| Crystal | Symmetry | Functional | Result |
|---|---|---|---|
| La2PdAg | P21/m | r²SCAN | average La Bader charge 1.35 e; average Pd Bader charge -1.52 e; average Ag Bader charge -1.18 e |
| monoclinic KPuCl5 | C2/c | r2SCAN+rVV10 | enthalpy of formation -2.2 eV per atom |
| tetragonal VPd9Sn2 | P4/mmm | r²SCAN | net magnetization 0.0 μB per atom |
| hexagonal In6SnBi4 | P-6m2 | r2SCAN+rVV10 | occupied Sn 5p band centre relative to E_F -3.09 eV; n(Bi 6s) per atom summed over filled states 1.8; occupied Bi 6s band centre relative to E_F -10.75 eV; n(Bi 6p) per atom summed over filled states 3.0; occupied Bi 6p band centre relative to E_F -2.82 eV |
| rhombohedral K3NaMgCl6 | R-3c | r2SCAN+SOC | SOC-induced valence-band spin splitting 0.00 meV; valence-band spin-splitting constant 0.00 eV Å; conduction band spin-splitting energy 0.00 meV; conduction-band spin-splitting coefficient α 0.00 eV Å |
| triclinic C10H16N4O8P2 | P-1 | r2SCAN+rVV10 | n(O 2p) per atom summed over filled states 5.0; mean energy of the filled oxygen 2p states measured from the valence band edge -4.18 eV; n(N 2p) per atom summed over filled states 3.6; mean energy of the filled nitrogen 2p states measured from the valence band edge -6.28 eV |
| triclinic C13H14N2O3 | P-1 | HSE06 | theoretical band-gap energy 3.1 eV |
| tetragonal Ti2MnCoRh2Ga2 | P-4m2 | r²SCAN | interband ε_2 at 0.5 eV 35; interband ε_2 at 0.75 eV 36; interband ε_2 at 1 eV 26; interband ε_2 at 1.25 eV 23; interband ε_2 at 1.5 eV 20; interband ε_2 at 2 eV 20 |
| ZrMo2Mn9 | Cm | r²SCAN | on-site magnetic moment m_Zr -0.12 Bohr magnetons |
| orthorhombic Mg14MnFeO16 | Pmmm | HSE06 | largest absolute integrated magnetization in any Mn atomic sphere 4.16 Bohr magnetons; largest absolute integrated magnetization in any Fe atomic sphere 3.40 Bohr magnetons |
| cubic ZrCo4In | F-43m | r²SCAN | magnetisation μ_0M 0.91 T; degree of spin polarisation at the Fermi energy -43 % |
| monoclinic Na2Y2HfSe6 | C2/m | r2SCAN+rVV10 | hole effective mass along b 0.41 m_0; hole mass along the a-axis 0.51 m_0; effective hole mass along the ab-plane normal 5.0 m_0 |
| Mg14CoMnO16 | P4/mmm | r2SCAN+U | hole effective mass in the ab plane 33 m_0; effective mass of holes in the c direction 1.1 m_0 |
| monoclinic TlBiP2Se6 | P2_1/c | r2SCAN+rVV10 | enthalpy of formation -0.3 eV per atom |
| rhombohedral Ca4ZnIn2 | R-3m | r²SCAN | interband ε_2 at 0.5 eV 53; interband ε_2 at 0.75 eV 38; interband ε_2 at 1 eV 30; interband ε_2 at 1.25 eV 21; interband ε_2 at 1.5 eV 17; interband ε_2 at 2 eV 12 |
| tetragonal Rh2CrGa | I4/mmm | r²SCAN | L* value 82; color coordinate a* -2; b* coordinate in CIELAB colour space 7; metric chroma C*_ab 7 |
| monoclinic Sr3Ga10TiO20 | C2/m | r²SCAN | theoretical direct gap E_g^dir 3.43 eV |
| rhombohedral Y4Cu2AuZn | R-3m | r²SCAN | bulk modulus B 77 GPa |
| triclinic Rb4CoSi2O7 | P-1 | r2SCAN+U | mean Co spin moment together with the spin it induces in its surroundings 3 Bohr magnetons |
| orthorhombic Sr3InAlSn2 | Imm2 | r²SCAN | G-modulus 26.4 GPa; Young's modulus (Y) 64.3 GPa; Poisson ratio (ν) 0.22; crystallographic density D_x 4.62 g/cc; incompressibility K 37.3 GPa; universal anisotropy factor A_U 0.27 |
| HoTiGe | P4/nmm | r²SCAN | magnitude of the Ge quadrupole coupling constant 6.59 MHz; maximum germanium nuclear quadrupole resonance (NQR) frequency 1.10 MHz |
| monoclinic Ba2SnBr | C2/m | r2SCAN+rVV10 | electronic density of states N(E_F) with SO coupling 0.08 per eV per atom |
| TiAuGa2 | Cmcm | r²SCAN | unscreened Drude plasma energy 2.81 eV; minimum Drude plasma frequency over polarization directions 2.17 eV; lowest plasmon excitation energy 13.88 eV; α_s (opaque sample) 43 %; visible light transmittance of a 10 nm film 19 %; spectral width of the indefinite-permittivity range 0.00 eV |
| TeS7Cl2 | Pnma | r2SCAN+rVV10 | enthalpy of formation -0.2 eV per atom |
| tetragonal Ca3InGa2 | P4/mmm | r²SCAN | electric field gradient V_zz at In -1.56 ×10²¹ V/m²; In quadrupolar asymmetry parameter η_Q 0.00; magnitude of the In quadrupole coupling constant 29.1 MHz; maximum indium nuclear quadrupole resonance (NQR) frequency 4.86 MHz; electric field gradient V_zz at Ga 0.55 ×10²¹ V/m²; Ga quadrupolar asymmetry parameter η_Q 0.00 |
| MgPdTi6S12 | C2/m | r²SCAN | electric field gradient V_zz at Mg -0.65 ×10²¹ V/m²; Mg quadrupolar asymmetry parameter η_Q 0.21; magnitude of the Mg quadrupole coupling constant 3.11 MHz; maximum magnesium nuclear quadrupole resonance (NQR) frequency 0.924 MHz |
| hexagonal Ta5Al3C | P6_3/mcm | r²SCAN | atomic volume 15 Å^3/atom |
| monoclinic Na2Hg2OsO6 | C2/m | r²SCAN | electron m* at 2° relative to [101] 1.9 m_0; m_e* along b 3.6 m_0; electron m* at 8° relative to [10−1] 4.2 m_0 |
| tetragonal La2Au4Zn3Sn | P-4m2 | r²SCAN | ρλ along the worst axis 52.5 ×10⁻¹⁶ Ω m² |
| Ta2Pd9Cu | P4/mmm | r²SCAN | ⟨ε_2^inter⟩ (800–2500 nm) 28 |
| SmCr4Al8 | I4/mmm | r²SCAN | C11 232 GPa; C12 28.9 GPa; C13 41.4 GPa; C33 187 GPa; C44 88.4 GPa; C66 73.7 GPa |
| rhombohedral Rb3La3HfTe8 | R-3m | r2SCAN+rVV10 | mean atoms-in-molecules (AIM) basin volume for Rb 30.2 Å3; mean atoms-in-molecules (AIM) basin volume for La 23.8 Å3; mean atoms-in-molecules (AIM) basin volume for Hf 15.6 Å3; mean atoms-in-molecules (AIM) basin volume for Te 51.3 Å3 |